DFT results

Task: estimate the r2SCAN result for cubic potassium trifluorocobaltate(II) (remark: with PBEsol+U's ε∞).
Answer: maximum phonon frequency at Γ with the non-analytical term correction 518 1/cm

Q: What does HSE06 give for KF (space group Fm-3m)?
A: The maximum phonon frequency at Γ with the non-analytical term correction is 315 1/cm and the LO(Γ) frequency is 315 1/cm.
Measurements on KF (Fm-3m) find a zone-centre LO phonon of 334 cm⁻¹ (rock salt).

Q: What does rev-vdW-DF2 give for 1T-vanadium(IV) selenide (space group No. 164) (remark: the same as without the splitting, since it is a metal in rev-vdW-DF2)?
A: The maximum phonon frequency at Γ with the non-analytical term correction is 336 1/cm.

Task: estimate the r2SCAN+D3 result for K₃GdF₆ (space group No. 14) (remark: with HSE06's ε∞).
Answer: maximum phonon frequency at Γ with the non-analytical term correction 464 1/cm

Q: What does r2SCAN+D3 give for sodium iodide (space group No. 225)?
A: The maximum phonon frequency at Γ with the non-analytical term correction is 179 1/cm and the LO(Γ) frequency is 179 1/cm.
Experiment gives it a zone-centre LO phonon of 181 cm⁻¹ (infrared reflectivity oscillator fit).

Q: What does HSE06+D3 give for delafossite LaCuO₂ (space group No. 166)?
A: The maximum phonon frequency at Γ with the non-analytical term correction is 719 1/cm.

Task: estimate the r2SCAN result for Ti₂AlC MAX phase (space group No. 194) (remark: the same as without the splitting, since it is a metal in r²SCAN).
Answer: maximum phonon frequency at Γ with the non-analytical term correction 651 1/cm

Q: What does HSE06 give for rocksalt rubidium fluoride (space group No. 225)?
A: The maximum phonon frequency at Γ with the non-analytical term correction is 263 1/cm and the LO(Γ) frequency is 263 1/cm.
In the lab, it shows a zone-centre LO phonon of 286 cm⁻¹ (NaCl structure, 80 K, inelastic neutron scattering).